Simulation summary

PdRbCsBr5F (space group #44) / rSCAN (remark: doubtful) / directional harmonic mean hole mass ⟨1/m_h*⟩⁻¹ 1.150 m_e
VNb2TaO10 (space group #6), +1% [010] uniaxial strain / DFT-PBEsol / directional harmonic mean hole mass ⟨1/m_h*⟩⁻¹ 2.321 m_e / E_strain 0.811 meV atom⁻¹ / axial stress under uniaxial loading (tensile positive) 2.197 GPa
ordered Ba0.5Sr0.5HfO3 (space group #123), (110) biaxial strain, ε = +1.6% / RPBE (remark: doubtful) / directional harmonic mean hole mass ⟨1/m_h*⟩⁻¹ 1.394 m_e
LuYAl2O6 (space group P4/mmm) / AM05 / directional harmonic mean hole mass ⟨1/m_h*⟩⁻¹ 0.728 m_e
TiSiO4 (space group #164), in the unit cell of HfSiO4 / PBE+U / directional harmonic mean hole mass ⟨1/m_h*⟩⁻¹ 1.584 m_e
GeSi4 (space group R3m) / RPBE / directional harmonic mean hole mass ⟨1/m_h*⟩⁻¹ 0.195 m_e
ZrY2O5 (space group #15) / SCAN (remark: doubtful) / directional harmonic mean hole mass ⟨1/m_h*⟩⁻¹ 1.293 m_e
Cd3SeTe2 (space group Imm2) / WC / directional harmonic mean hole mass ⟨1/m_h*⟩⁻¹ 0.142 m_e
SnHgCaSe3 (space group #174), in the unit cell of CaHgGeSe3 / DFT-PBE (remark: doubtful: the gap is so narrow that the bands may be inverted) / directional harmonic mean hole mass ⟨1/m_h*⟩⁻¹ 0.703 m_e
ilmenite KSbO3, shear strain of +2.25% between the [0001] and [11-20] directions / DFT (LDA) (remark: doubtful) / directional harmonic mean hole mass ⟨1/m_h*⟩⁻¹ 3.853 m_e
CsPbClI2 (space group Pmmm) / DFT-PBE / directional harmonic mean hole mass ⟨1/m_h*⟩⁻¹ 0.539 m_e / G_H 4.14 GPa / Hill Young's modulus E_H 11.36 GPa / Poisson's ratio (Voigt–Reuss–Hill average) 0.372 / longitudinal sound speed in the polycrystalline material 2.109 km s⁻¹
ReNbS4, two-dimensional (2D) nanosheet / DFT-PBE / directional harmonic mean hole mass ⟨1/m_h*⟩⁻¹ 2.318 m_e
SnC7 (space group #215) / DFT (LDA) / directional harmonic mean hole mass ⟨1/m_h*⟩⁻¹ 0.374 m_e / G_H 218.8 GPa / Hill Young's modulus E_H 528.2 GPa / second-order elastic constant C11 557.2 GPa / second-order elastic constant C12 172.1 GPa
CdBeSSe (space group #160) / DFT (LDA) / directional harmonic mean hole mass ⟨1/m_h*⟩⁻¹ 0.375 m_e
Sn2SSe3 (space group P-3m1) / r2SCAN+D3(BJ) / directional harmonic mean hole mass ⟨1/m_h*⟩⁻¹ 0.583 m_e
GaAgSeTe (space group #9) / DFT-PBE / directional harmonic mean hole mass ⟨1/m_h*⟩⁻¹ 0.097 m_e
MgCdS2 (space group R-3m), -1.5% biaxial strain in the (0001) plane / TASK / directional harmonic mean hole mass ⟨1/m_h*⟩⁻¹ 0.736 m_e
Ti2LaLiO6 (space group #121) / DFT-r2SCAN (remark: doubtful) / directional harmonic mean hole mass ⟨1/m_h*⟩⁻¹ 2.224 m_e
Ca2In2O5 (space group Ima2) / DFT-PBE (remark: doubtful) / directional harmonic mean hole mass ⟨1/m_h*⟩⁻¹ 0.917 m_e
ordered MoSe0.5S1.5, two-dimensional (2D) nanosheet, uniaxially strained by +1.2% along a shortest lattice vector / GLLB-SC / directional harmonic mean hole mass ⟨1/m_h*⟩⁻¹ 0.565 m_e
ordered BaHf0.25Zr0.25Ti0.5O3 (space group #139) / DFT-PBEsol / directional harmonic mean hole mass ⟨1/m_h*⟩⁻¹ 1.199 m_e
SnTiBa2O6 (space group #123), under 6 GPa pressure / DFT-PBE (remark: doubtful) / directional harmonic mean hole mass ⟨1/m_h*⟩⁻¹ 1.194 m_e
SnTiS4 (space group #156), under 1 GPa pressure / PBE+D3(BJ) (remark: doubtful: the gap is so narrow that the bands may be inverted) / directional harmonic mean hole mass ⟨1/m_h*⟩⁻¹ 0.668 m_e
TaPb3PO8 (space group #160) / rev-vdW-DF2 (remark: doubtful) / directional harmonic mean hole mass ⟨1/m_h*⟩⁻¹ 2.477 m_e
Bi2OSBr2 (space group #115) / PBE+D3(BJ) (remark: doubtful) / directional harmonic mean hole mass ⟨1/m_h*⟩⁻¹ 0.735 m_e
ordered Ba0.5Sr0.5Hf0.5Zr0.5O3 (space group #129) / DFT-PBEsol (remark: doubtful) / directional harmonic mean hole mass ⟨1/m_h*⟩⁻¹ 1.197 m_e
TiSi2GeO8 (space group #2), under 12 GPa pressure / DFT-PBEsol / directional harmonic mean hole mass ⟨1/m_h*⟩⁻¹ 1.407 m_e
NiO (space group R-3m), +2% uniaxial strain along [11-20], other dimensions held / DFT-PBEsol (remark: doubtful) / directional harmonic mean hole mass ⟨1/m_h*⟩⁻¹ 1.008 m_e; vs experiment: unstrained NiO (rocksalt, Fm-3m): hole mass = 6 m_e
MgZnO2 (space group Cm), +2% biaxial strain in the (010) plane / DFT (LDA) / directional harmonic mean hole mass ⟨1/m_h*⟩⁻¹ 0.846 m_e / E_strain 5.568 meV atom⁻¹ / average of the two in-plane principal stresses (tension taken as positive) 3.901 GPa
Mo2WS4Se2 (space group #156) / SCAN / directional harmonic mean hole mass ⟨1/m_h*⟩⁻¹ 0.931 m_e
ordered CdSn0.5Si0.5N2 (space group #7), shear strain of +3% between the [010] and [001] directions / WC / directional harmonic mean hole mass ⟨1/m_h*⟩⁻¹ 0.410 m_e
CuH2AsO4 (space group #33), -0.5% [010] uniaxial strain / DFT-PBE (remark: doubtful: the gap is so narrow that the bands may be inverted) / directional harmonic mean hole mass ⟨1/m_h*⟩⁻¹ 4.146 m_e